Simulation summary

When C4H5N3O5 (P-1) (+0.75% biaxial strain in the (001) plane) is calculated with r²SCAN+D3(BJ), the calculated band-gap energy is 2.8 eV. When Al3BN3P (Cm, no. 8) is calculated with mBEEF, the calculated band-gap energy is 0.3 eV. Experiment gives PtSi (phase not stated) a band gap of 0 eV (metallic, no gap). When PtSi (P63/mmc) is calculated with OFR2, the calculated band-gap energy is 0.0 eV. When BaNiO3 (P6_3mc, no. 186) ((10-10)-plane biaxial strain: -1%) is calculated with HSE06 hybrid DFT, the calculated band-gap energy is 3.0 eV.